The (010) surface of La2MnNiO6 (P21/c) (8.1 Å film) was studied in r2SCAN+rVV10, where its magnetic moment equals 0.50 μB/atom.